Simulation summary

At the PBE level, Sc2Nb3 (I4/mmm, tetragonal) shows a formation energy of 0.21 eV per atom.